First-principles data

Pm-3m RuAl(110) on P-31m SrSb2O6(10-11)
functional: r2SCAN+rVV10
remark: this method failed a lab check: work of separation
ideal work of separation: 2.02 J m-2

lead(111)/Co-terminated cobalt monosilicide (111) (FeSi type)
functional: r2SCAN+rVV10
ideal work of separation: 1.55 J m-2
adhesion energy Wad (capped at twice the metal's surface energy): 0.93 J m-2
wetting angle θ: 0 deg
film–substrate separation: 1.82 Å